First-principles data

| Crystal | Space group | Case | Functional | Remark | Result |
|---|---|---|---|---|---|
| rhombohedral Al4PAs3 | R3m, rhombohedral | +2% biaxial strain in the (0001) plane, other dimensions held | DFT-HSE06 | - | calculated band gap 2.10 eV |
| K2ScSbTeS3 | Pm | - | SevenNet-0+D3(BJ) (machine-learned potential) | - | volume 26.1 Å³/atom |
| tetragonal Cr8Mo | I4/mmm, tetragonal | - | DFT-HSE06 | - | calculated band gap 0.00 eV |
| trigonal Cu3Ca2 | P-3m1, trigonal | - | WC | - | volume 22.7 Å³/atom |
| trigonal Zn2Cd3MgSe6 | P3m1, trigonal | - | DFT-r2SCAN | - | mean electron mass 0.13 m_e |
| trigonal Zn2Pb4Se5Te | P-3m1, trigonal | on the lattice of Pb4Cd2Se5Te | r2SCAN+SOC | - | density of states within about 0.4 eV of the Fermi level 0.073 states/eV per atom |
| orthorhombic CaSrBa2 | Cmmm, orthorhombic | - | DFT (LDA) | - | calculated band gap 0.00 eV |
| rhombohedral GeMoTe3 | R-3, rhombohedral | - | DFT (LDA) | doubtful: a missing or small moment may come from starting with too little spin, or none | net moment 0.00 μB/atom |
| trigonal Au2Ca2AsP | P3m1, trigonal | - | DFT-HSE06 | doubtful; without LO-TO splitting | top optical phonon 229 cm-1 |
| hexagonal Al3Ag2Sr | P6/mmm, hexagonal | - | RPA@r2SCAN | - | energy of formation -0.28 eV/atom |
| tetragonal SnSi2 | I4_1/amd, tetragonal | - | DFT-r2SCAN | without LO-TO splitting | top optical phonon 437 cm-1 |
| rhombohedral Cd3Ba3SbAs2H3 | R3, rhombohedral | on the lattice of Ba3Mg3SbAs2H3 | DFT-PBEsol | doubtful | mean electronic relative permittivity 11.90; long-wavelength refractive index (mean over directions) 3.450 |